Simulation summary

At the PET-OMAD-S (machine-learned potential) level, C3HfTa2 (#139) shows a single-crystal elastic constant C44 of 119.9 GPa.
At the SevenNet-l3i5 (machine-learned potential) level, Rb2SnBrCl5 (I4mm) shows an average volume per atom of 32.4 Å³ per atom.
At the r²SCAN level, B4Y(100) (#127) (14.0 Å film) (remark: doubtful: it includes the strain energy of another functional's geometry) shows a surface energy γ of 2.66 J/m^2.
At the r²SCAN level, In4GaAs2Sb3 (Cm) shows a lattice constant a of 7.686 Å, a cell length b of 4.476 Å, a unit cell dimension c of 18.39 Å, a density of 5.533 g/cm³, a nearest-neighbor distance averaged over all atoms of 2.686 Å and an average distance between In and its 4 nearest neighbours of 2.741 Å.